Simulation summary

[DFT (r2SCAN)] tetragonal TiNiSi₄ in P4/mmm: DOS within ~0.2 eV of EF = 0.339 states/eV per atom
[revTPSS] tetragonal Mn₆RuPtO₂ in P4/mmm: DOS within ~0.2 eV of EF = 0.701 states/eV per atom, electron spin polarization in an energy window around EF = 23.17 %, largest atomic spin magnetic moment = 3.358 μ_B
[DFT (r2SCAN)] 1T-PtSe2 in P-3m1, +2.4% biaxial strain in the (0001) plane, other dimensions held: DOS within ~0.2 eV of EF = 0.208 states/eV per atom
[optB86b-vdW] hexagonal SnSTe in P6̄m2, fixed ReSTe cell: DOS within ~0.2 eV of EF = 0.433 states/eV per atom
[DFT (LDA)] orthorhombic Fe₃Ni₅ in Pmm2: DOS within ~0.2 eV of EF = 1.035 states/eV per atom, electron spin polarization in an energy window around EF = -63.49 %, largest atomic spin magnetic moment = 2.583 μ_B
[DFT (r2SCAN)] orthorhombic Au₂PbP₂ in Cmcm, +1.5% biaxial strain parallel to (010), zero out-of-plane strain: DOS within ~0.2 eV of EF = 0.344 states/eV per atom
[DFT (PBEsol)] orthorhombic WCoPtNi in Pmmm, +1.6% biaxial strain parallel to (001), zero out-of-plane strain: DOS within ~0.2 eV of EF = 1.376 states/eV per atom, avg. Fermi velocity vF = 2.149 10⁵ m/s, E_strain = 12.54 meV/atom, average in-plane stress (tensile positive) = 9.591 GPa
[r2SCAN+SOC] orthorhombic TaWAs₂ in Pmm2, -3.6% (100) biaxial strain: DOS within ~0.2 eV of EF = 0.365 states/eV per atom, avg. Fermi velocity vF = 4.286 10⁵ m/s
[PBE+D3(BJ)] monoclinic TaMoS₄ in Cm, -0.75% (100) biaxial strain: DOS within ~0.2 eV of EF = 0.455 states/eV per atom, E_strain = 1.810 meV/atom, average in-plane stress (tensile positive) = -2.038 GPa
[DFT (r2SCAN)] trigonal AlPAs₂ in P3̄m1: DOS within ~0.2 eV of EF = 0.219 states/eV per atom
[DFT (PBE)] rhombohedral Ni₃Cu₃Sn₂ in R3̄m, under 15 GPa pressure: DOS within ~0.2 eV of EF = 0.422 states/eV per atom
[DFT (PBE)] Zr2NbN3 in P-6m2: DOS within ~0.2 eV of EF = 0.585 states/eV per atom
[WC] hexagonal InBi (indium bismuthide) in P6₃/mmc: DOS within ~0.2 eV of EF = 0.593 states/eV per atom, relative energy vs. the P4/nmm polymorph = 76.75 meV/atom
[LDA (VWN)] orthorhombic Fe₅Ni in Cmmm, under 7.5 GPa pressure: DOS within ~0.2 eV of EF = 1.302 states/eV per atom, electron spin polarization in an energy window around EF = -16.98 %, largest atomic spin magnetic moment = 2.373 μ_B
[DFT (r2SCAN)] cubic MoSi₂ (molybdenum disilicide) in Fm3̄m: DOS within ~0.2 eV of EF = 0.820 states/eV per atom, avg. Fermi velocity vF = 4.611 10⁵ m/s, relative energy vs. the P6222 polymorph = 840.9 meV/atom
[DFT (PBE)] orthorhombic MgZnCu in Imma, +1.2% uniaxial strain parallel to [100]: DOS within ~0.2 eV of EF = 0.253 states/eV per atom, uniaxial tensile stress (negative in compression) = 1.701 GPa
[DFT (PBEsol)] orthorhombic W₃Ag in Cmmm, under 3 GPa pressure: DOS within ~0.2 eV of EF = 0.598 states/eV per atom, avg. Fermi velocity vF = 5.512 10⁵ m/s
[DFT (r2SCAN)] tetragonal Ti₅Se₄ in I4/m, +0.75% (001) biaxial strain: DOS within ~0.2 eV of EF = 0.727 states/eV per atom, E_strain = 1.287 meV/atom, average in-plane stress (tensile positive) = 1.384 GPa
[DFT (PBEsol)] MgCu2-type CaAl₂, under 2 GPa pressure: DOS within ~0.2 eV of EF = 0.466 states/eV per atom, melting point = 1613 K; vs measured: CaAl2 (Fd-3m) at ambient pressure: melting point = 1353 K
[DFT (PBE)] Mo3TiN4 in R-3m: DOS within ~0.2 eV of EF = 0.551 states/eV per atom
[DFT (PBEsol)] monoclinic LuNbSe₆ in Pm, under 4 GPa pressure: DOS within ~0.2 eV of EF = 0.251 states/eV per atom
[rev-vdW-DF2] trigonal SnPt₂Se₆ in P3̄m1, ε = +3% along [0001], all other strain components zero: DOS within ~0.2 eV of EF = 0.150 states/eV per atom
[DFT (LDA)] trigonal TaSiC₂ in P3m1: DOS within ~0.2 eV of EF = 0.291 states/eV per atom
[RPBE] hexagonal CuGa₂SiN₄ in P6̄m2, +2.25% (0001) biaxial strain: DOS within ~0.2 eV of EF = 0.194 states/eV per atom
[DFT (PBE)] rhombohedral TlGaTe₂ (thallium gallium telluride) in R3̄m: DOS within ~0.2 eV of EF = 0.261 states/eV per atom
[DFT (PBEsol)] cubic ScTi₃N₄ in Pm3̄m: DOS within ~0.2 eV of EF = 0.393 states/eV per atom, Voigt–Reuss–Hill shear modulus = 183.8 GPa, modulus of elasticity (Hill average) = 451.1 GPa, C11 = 554.3 GPa, C12 = 135.7 GPa, C44 = 168.6 GPa
[DFT (LDA)] face-centered cubic tantalum: DOS within ~0.2 eV of EF = 1.205 states/eV per atom, avg. Fermi velocity vF = 5.822 10⁵ m/s, E − E_bcc = 287.2 meV/atom
[DFT (r2SCAN)] orthorhombic Ta₂W₂Mo in Fmm2: DOS within ~0.2 eV of EF = 0.543 states/eV per atom
[DFT (PBEsol)] tetragonal IrO₂ (iridium oxide) in P4₂/mnm, +1.5% (110) biaxial strain: DOS within ~0.2 eV of EF = 0.509 states/eV per atom
[DFT (r2SCAN)] monoclinic TaMoIr₃Co₃ in Pm: DOS within ~0.2 eV of EF = 0.534 states/eV per atom, electron spin polarization in an energy window around EF = 5.24 %, largest atomic spin magnetic moment = 1.429 μ_B
[DFT (PBE)] VSe₂ (vanadium diselenide), nanosheet: DOS within ~0.2 eV of EF = 0.496 states/eV per atom, electron spin polarization in an energy window around EF = -11.38 %, largest atomic spin magnetic moment = 0.687 μ_B
[vdW-DF-cx] orthorhombic AgCuAu₂Sn₂ in Immm, -1% (010) biaxial strain (remark: doubtful: it relaxed to a cell whose proportions differ from the given one's by over 8%): DOS within ~0.2 eV of EF = 0.326 states/eV per atom, E_strain = 1.585 meV/atom, average in-plane stress (tensile positive) = -1.250 GPa